DFT results

According to r2SCAN shifted to the HSE06 gap, K₄P₄O₈N₄H₄·4H₂O (P2₁/c, no. 14) has a 589 nm refractive index along an indicatrix axis inclined at 53° to a of 1.54, a refractive index n_b at 589 nm of 1.55 and a refractive index n for 589 nm light polarised at 27° to the c axis of 1.56.
At the r2SCAN+rVV10 shifted to the HSE06 gap level, C₁₄H₁₀O₅ (P1̄, no. 2) shows a refractive index n for 589 nm light polarised at 30° to the c axis of 1.66, a 589 nm refractive index along an indicatrix axis inclined at 25° to a of 1.83 and a n (λ = 589 nm, E at 42° to b) of 2.13.
At the r2SCAN+rVV10 shifted to the HSE06 gap level, BaSiP₂ (I4̄2d, no. 122) shows a real part of the refractive index at 589 nm with the electric field perpendicular to c of 3.53 and a refractive index along the c axis at 589 nm of 3.11.
At the r2SCAN shifted to the HSE06 gap level, AgScGeS₃ (Cmcm, no. 63) shows an a-axis refractive index at 589 nm of 3.57, a refractive index n_b at 589 nm of 4.06 and a refractive index along the c axis at 589 nm of 3.71.
At the r2SCAN shifted to the HSE06 gap with spin–orbit coupling level, CaAgIrF6 (P-31c) shows a real part of the refractive index at 589 nm with the electric field perpendicular to c of 1.65 and a refractive index along the c axis at 589 nm of 1.61.
According to r2SCAN shifted to the HSE06 gap, SrAgBeF₅ (Cmcm, no. 63) has an a-axis refractive index at 589 nm of 1.47, a refractive index n_b at 589 nm of 1.47 and a refractive index along the c axis at 589 nm of 1.48.
According to r2SCAN shifted to the HSE06 gap, YBO₃ (Cmcm, no. 63) has an a-axis refractive index at 589 nm of 1.72, a refractive index n_b at 589 nm of 1.75 and a refractive index along the c axis at 589 nm of 1.78.
According to r2SCAN shifted to the HSE06 gap, Y₃AmV₄O₁₆ (C222, no. 21) has an a-axis refractive index at 589 nm of 2.13, a refractive index n_b at 589 nm of 1.97 and a refractive index along the c axis at 589 nm of 1.97.
According to r2SCAN+rVV10 shifted to the HSE06 gap, Cs₃Ca₂H₇ (Cmmm, no. 65) has an a-axis refractive index at 589 nm of 1.81, a refractive index n_b at 589 nm of 1.80 and a refractive index along the c axis at 589 nm of 1.81.
According to r2SCAN shifted to the HSE06 gap, α-Sm₂Mo₃O₁₂ has a refractive index n_b at 589 nm of 2.10, a refractive index n for 589 nm light polarised at 22° to the c axis of 2.16 and a 589 nm refractive index along an indicatrix axis inclined at 41° to a of 2.19.
At the r2SCAN shifted to the HSE06 gap level, K₃AmO₄ (P2/c, no. 13) shows a n(589 nm) for E ⊥ bc of 1.90, a refractive index n_b at 589 nm of 2.20 and a refractive index along the c axis at 589 nm of 2.76.
According to r2SCAN shifted to the HSE06 gap, PbNpZrO₆ (P3̄1c, no. 163) has a real part of the refractive index at 589 nm with the electric field perpendicular to c of 2.33 and a refractive index along the c axis at 589 nm of 2.17.
At the r2SCAN+rVV10 shifted to the HSE06 gap level, P₂TeS₆ (R3, no. 146) shows a real part of the refractive index at 589 nm with the electric field perpendicular to c of 3.89 and a refractive index along the c axis at 589 nm of 3.16.
According to r2SCAN+rVV10 shifted to the HSE06 gap, C₁₆H₁₄Cl₂N₂O₂ (P1̄, no. 2) has a 589 nm refractive index along an indicatrix axis inclined at 26° to a of 1.56, a n (λ = 589 nm, E at 27° to b) of 2.02 and a refractive index n for 589 nm light polarised at 8° to the c axis of 2.73.
At the r2SCAN+rVV10 shifted to the HSE06 gap level, LiTlPaSe₃ (P2₁/m, no. 11) shows a 589 nm refractive index along an indicatrix axis inclined at 19° to a of 2.44, a n (λ = 589 nm, E at 19° to b) of 2.59 and a refractive index n for 589 nm light polarised at 38° to the c axis of 2.60.
At the r2SCAN+rVV10 shifted to the HSE06 gap level, Tl₃SeBr (C2/m, no. 12) shows a 589 nm refractive index along an indicatrix axis inclined at 27° to a of 3.43, a refractive index n for 589 nm light polarised at 13° to the c axis of 3.55 and a refractive index n_b at 589 nm of 3.69.